With HSE, we obtain for tetragonal Cu2HgTiS4 [No. 121] a formation energy from the elements of -0.72 eV/atom.